Formula	Symmetry	Theory	Calculated band gap [eV]
Sr₄H₂O₃	R-3m	HSE06	3.3